First-principles data

Within HSE06, the (10-11) surface plane of SrMgCoF6 (P-31c, No. 163) (F-terminated, with F and Mg beneath, from the bulk band edges) is found to have an EA of 1.75 eV.

Within r²SCAN, the (001) surface plane of Hf2Pd2InBi (I-42d, No. 122) (terminated by 2 Pd, with Hf2InBi beneath, from the bulk band edges) is found to have an EA of 3.78 eV.

The (101) surface plane of Cu4P3Se4 (P-1, No. 2) (CuSe-terminated, with P beneath, from the bulk band edges) was studied in HSE06, where its ionization energy equals 5.62 eV.

Within HSE06, an O-site vacancy (VO) in In(SeO3)(OH) (P-1, No. 2) (atomic position 2i: 0.14, 0.16, 0.71) is found to have a double donor level (+1/+2) above E_v of 1.35 eV, a double donor level (+1/+2) below E_c of 3.82 eV, a donor level (0/+1) above E_v of 2.47 eV and a donor level (0/+1) below E_c of 2.69 eV.

A C–C defect pair (CN–CN) in cubic BN was studied in PBE0, where its donor level (0/+1) above E_v equals 0.44 eV, its acceptor level (−1/0) above E_v equals 2.04 eV and its double acceptor level (−2/−1) above E_v equals 2.82 eV.

Within DD-RSH-CAM, Cr on Ti's site in CaTiTeO6 (P312) is found to have a donor level (0/+1) above E_v of 0.97 eV, a donor level (0/+1) below E_c of 5.04 eV, an acceptor level (−1/0) above E_v of 2.59 eV, an acceptor level (−1/0) below E_c of 3.42 eV, a double acceptor level (−2/−1) above E_v of 5.17 eV and a double acceptor level (−2/−1) below E_c of 0.84 eV.

A S-site vacancy (VS) in Mg2CdS3 (Fdd2, No. 43) (16b lattice site, (x, y, z) = (0.01, 0.08, 0.88), growth limit where this defect forms most easily) was studied in r2SCAN with HSE06 band edges (remark: further charges may be stable), where its E_form (E_F at midgap) equals 1.86 eV.

Li at the Mg position (LiMg) in MgBe2Te3 (Cc, No. 9) was studied in HSE06, where its acceptor level (−1/0) above E_v equals 0.09 eV and its acceptor level (−1/0) below E_c equals 2.67 eV.

Within r2SCAN with HSE06 band edges, Cl at the O position (ClO) in Zn2WO4 (C2/c, No. 15) (Wyckoff site 8f, x = 0.15, y = 0.29, z = 0.68) (remark: further charges may be stable) is found to have a no. of unpaired electrons for defect charge +1 of 0.00, a no. of unpaired electrons for defect charge 0 of 1 and a no. of unpaired electrons for defect charge -1 of 0.00.

Within r²SCAN, the (110) surface of Ba5Sr4In4 (I4/m) (ending in Ba over In) is found to have an isotropic surface stress f (tensile positive) of 0.5 N/m.

Within r2SCAN with HSE06 band edges, Mo at the Ta position (MoTa) in gamma-Ba4Ta2O9 (P6_3/m, No. 176) (defect formation energy minimized over growth conditions) is found to have an E_form (E_F at midgap) of -0.37 eV.

The (010) surface plane of beta-SnB4O7 (terminated by Sn (out of SnB2), with 2 O, 2 B (out of SnB2) and O beneath) was studied in r²SCAN, where its surface energy equals 0.51 J/m².

Within HSE06, a C interstitial defect (C_i) in beta-Ga2O3 (C2/m, No. 12) (remark: further charges may be stable) is found to have a transition level (+2/+4) above E_v of 2.20 eV, a transition level (+2/+4) below E_c of 2.01 eV, a transition level (0/+2) above E_v of 3.38 eV and a transition level (0/+2) below E_c of 0.83 eV.

The (1-10) surface of C2H5KN3O3PS2 (P-1) (ending in S over half a plane of H and HN, from the bulk band edges) was studied in HSE06, where its ionization energy equals 6.62 eV.

Within r²SCAN, the (010) surface plane of K2PdS8O26 (P-1, No. 2) (O-terminated, with O and O beneath, from the bulk band edges) is found to have an EA of 5.66 eV.

An Al-site vacancy (VAl) in CdAl4As4Se (R3m, No. 160) (3a site, fractional coordinates 0, 0, 0.59, growth limit where the defect forms most readily) was studied in r2SCAN with HSE06 band edges (remark: further charges may be stable), where its energy of formation for net charge +1 with the electron chemical potential at the VBM equals 2.44 eV, its energy of formation for net charge 0 with the electron chemical potential at the VBM equals 2.99 eV, its energy of formation for net charge -1 with the electron chemical potential at the VBM equals 3.73 eV, its energy of formation for net charge -2 with the electron chemical potential at the VBM equals 4.54 eV and its energy of formation for net charge -3 with the electron chemical potential at the VBM equals 6.15 eV.

Within r2SCAN with HSE06 band edges, Fe at the Zn position (FeZn) in ilmenite-type ZnTiO3 (remark: further charges may be stable) is found to have a no. of unpaired electrons for defect charge +3 of 3, a no. of unpaired electrons for defect charge +1 of 5, a no. of unpaired electrons for defect charge 0 of 4 and a no. of unpaired electrons for defect charge -1 of 3.

The (111) surface plane of Sr2BiIrO6 (P2_1/c, No. 14) (O-terminated, with O beneath) was studied in r²SCAN, where its outward relaxation of surface O atoms relative to the slab center equals -0.22 Å.

Within r²SCAN, the (010) surface plane of Pt3B (Imm2, No. 44) (terminated by half a layer of PtB, with Pt beneath) is found to have a surface energy of 1.61 J/m².

A Ge–H defect pair (Ge_Al–H_i) in wurtzite AlN was studied in PBE0, where its transition level (0/+2) above E_v equals 3.08 eV and its transition level (−2/0) above E_v equals 5.49 eV.

F at the O position (FO) in ZnInAlO4 (Cmcm, No. 63) (Wyckoff site 8f, x = 0, y = 0.24, z = 0.52) was studied in r2SCAN with HSE06 band edges, where its donor level (0/+1) above E_v equals 3.30 eV and its donor level (0/+1) below E_c equals 0.03 eV.

A Se-site vacancy (VSe) in MgGa2Se2S2 (R-3m, No. 166) was studied in r2SCAN+rVV10 with HSE06 band edges (remark: further charges may be stable), where its no. of unpaired electrons for defect charge +2 equals 0.00, its no. of unpaired electrons for defect charge 0 equals 0.00, its no. of unpaired electrons for defect charge -1 equals 1 and its no. of unpaired electrons for defect charge -2 equals 0.00.

Within r2SCAN+rVV10, BaTe2F10 (C2/c, No. 15) is found to have an exfoliation energy of 27.7 meV Å⁻², an E_exf of 51 meV per atom and a single-layer ionisation potential of 7.88 eV.

The (100) surface plane of cubic perovskite KMnF3 (Pm-3m, No. 221) (KF-terminated, with MnF2 beneath, from the bulk band edges) was studied in HSE06, where its EA equals 0.16 eV.

Within r²SCAN, the (110) surface of CeRu4P12 (Im-3) (ending in half a plane of P over Ru2P2, from the bulk band edges) is found to have an ionization energy of 5.07 eV.

Within r²SCAN, a neutral Ca vacancy in CaB2C2 (I4/mcm) (Ca-rich) is found to have a ΔE_f of 5.46 eV.

Within r²SCAN, the (10-10) surface of SrZn5 (P6/mmm) (ending in half a plane of SrZn over Zn) is found to have a surface energy of 1.00 J/m².

Within r2SCAN with HSE06 band edges, a Ce-site vacancy (VCe) in cubic CeO2 is found to have an acceptor level (−1/0) above E_v of 1.40 eV and an acceptor level (−1/0) below E_c of 2.11 eV.

Within r2SCAN with HSE06 band edges, In vacancy in InS (I4/mmm) is found to have an acceptor level (−1/0) above E_v of 0.00 eV and an acceptor level (−1/0) below E_c of 0.62 eV.

Al vacancy in AgCuAl2O4 (P-6m2) (in the growth that favours it most) was studied in r2SCAN with HSE06 band edges (remark: further charges may be stable), where its E_form (E_F at midgap) equals 3.13 eV.

Within r2SCAN with HSE06 band edges, F on O's site in BaTi5O11 (P21/c) (site 4e at 0.21 0.57 0.67) (remark: further charges may be stable) is found to have an E_ZPL (hole capture, initial charge 0) of 3.67 eV, a reorganization energy for hole capture by the q = 0 defect of 0.90 eV, a ⟨ħω⟩ (h⁺ capture, initial q = 0) of 75 meV, a Huang–Rhys factor (lower bound) for hole capture in the 0 charge state of 11.9, a classical energy barrier for hole capture by multiphonon emission at charge 0 of 2.15 eV and a vertical emission energy for radiative hole capture by the 0 state of 2.78 eV.

A random alloy of CoNiMnSn (Fm-3m) was studied in r²SCAN, where its mixing enthalpy ΔH_mix equals -23.1 meV per atom, its alloy interaction parameter equals -0.185 eV per shared site, its spin magnetisation per atom equals 1.37 μB per atom, its ρ_calc equals 8.90 g/cm^3 and its relative excess volume V^E/V_Vegard equals 1.4 %.